First-principles data

Within DFT (PBEsol), Co5 Si3 U1 [No. 123] ((001) plane strained biaxially by +1.5%) is found to have an out-of-plane strain normal to (001) of -4.235 %. Bi4 Cs1 K2 Rb1 Sr4 [No. 107] ((001) plane strained biaxially by -0.8%) was studied in r2SCAN meta-GGA, where its out-of-plane strain normal to (001) equals 0.713 %. Mo4IrRhCu2 [P4/mmm] (-3% biaxial strain in the (001) plane) was studied in r2SCAN meta-GGA, where its out-of-plane strain normal to (001) equals 2.967 %. Ag5 Cl4 F1 [No. 139] ((001) plane strained biaxially by -1.2%) was studied in r2SCAN meta-GGA, where its out-of-plane strain normal to (001) equals 1.181 %. Within r2SCAN meta-GGA, ordered Ta0.625Nb0.375 [No. 123] ((001) plane strained biaxially by -0.75%) is found to have an out-of-plane strain normal to (001) of 0.866 %. Within DFT (PBEsol), Mo1 Nb1 Pt6 [No. 123] ((001) plane strained biaxially by -0.5%) is found to have an out-of-plane strain normal to (001) of 0.569 %. Within r2SCAN meta-GGA, La3 Ni2 S6 [No. 139] ((001) plane strained biaxially by -1.2%) is found to have an out-of-plane strain normal to (001) of 0.747 %. Within DFT (PBEsol), Ag1 Co4 [No. 87] ((001) plane strained biaxially by +1.5%) is found to have an out-of-plane strain normal to (001) of -2.037 %.